Computed values

PBEsol gives a single Mo adatom on Ta(110) with Pd in a quarter of its top layer (remark: not checked against measurements; the added element's arrangement is assumed) a lowest hopping diffusion barrier of 1.143 eV and an exchange-mechanism migration barrier of the adatom at the surface of 1.068 eV.

HSE06//r2SCAN+rVV10 predicts that a single Cu adatom on Si(111), with one F on each top Si atom (remark: the same calculation in r2SCAN+rVV10 missed its lab check on barriers; the adatom is metastable, as it's lower once it enters or rearranges the surface; the program warned about an electronic state; may depend on the cell and k-mesh; an idealized termination) has a lowest hopping diffusion barrier of 0.040 eV.

RPBE gives a single Cu adatom on Co(0001) with Pd in a quarter of its top layer (remark: not checked against measurements; the added element's arrangement is assumed) a lowest hopping diffusion barrier of 0.277 eV.

r2SCAN+rVV10 predicts that a single Au adatom on a 1-ML pseudomorphic Au film on W(110) (remark: not checked against measurements; the added element's arrangement is assumed) has a lowest hopping diffusion barrier of 0.300 eV and an exchange-mechanism migration barrier of the adatom at the surface of 0.733 eV.

RPBE predicts that a single Ru adatom on a (1×1) Rh bilayer on Ru(0001) (remark: not checked against measurements; functionals disagree on its spin; the added element's arrangement is assumed) has a lowest hopping diffusion barrier of 0.319 eV.

r2SCAN+rVV10 gives a single Ru adatom on Cu(111) with Co in a quarter of its top layer (remark: not checked against measurements; a lower route may have been missed; the added element's arrangement is assumed) a lowest hopping diffusion barrier of 0.590 eV.

RPBE gives a single Ir adatom on one layer of pseudomorphic Ru on Ir(111) (remark: not checked against measurements; the added element's arrangement is assumed) a lowest hopping diffusion barrier of 0.522 eV.

rev-vdW-DF2 predicts that a single Si adatom on bare Ti-terminated TiN(111) (remark: the same calculation in r2SCAN+rVV10 missed its lab check on barriers; the program warned about an electronic state) has a lowest hopping diffusion barrier of 0.278 eV.

RPBE predicts that Ir/Ti(0001) (single adatom, 3% biaxial tensile strain) (remark: not checked against measurements) has a lowest hopping diffusion barrier of 0.273 eV and an exchange-mechanism migration barrier of the adatom at the surface of 1.288 eV.

RPBE predicts that a single Cu adatom on Mo(110) with Pb in a quarter of its top layer (remark: not checked against measurements; the added element's arrangement is assumed) has a lowest hopping diffusion barrier of 0.622 eV.

RPBE predicts that a single Cl atom adsorbed on Ni(111) (remark: the same calculation in r2SCAN+rVV10 missed its lab check on barriers) has a lowest hopping diffusion barrier of 0.129 eV.

RPBE predicts that a single Ru atom adsorbed on Au(100) (remark: the same calculation in r2SCAN+rVV10 missed its lab check on barriers; the adatom is metastable, as it's lower once it enters or rearranges the surface) has a lowest hopping diffusion barrier of 1.145 eV and an exchange-mechanism migration barrier of the adatom at the surface of 0.162 eV.

PBEsol gives an individual copper adatom on a two-monolayer pseudomorphic ruthenium film on Rh(111) (remark: not checked against measurements; the added element's arrangement is assumed) a lowest hopping diffusion barrier of 0.115 eV.

RPBE predicts that a single Al adatom on θ-TaN(0001), with a full layer of NH in the places of the next N (remark: the same calculation in r2SCAN+rVV10 missed its lab check on barriers; an idealized termination) has a lowest hopping diffusion barrier of 0.728 eV.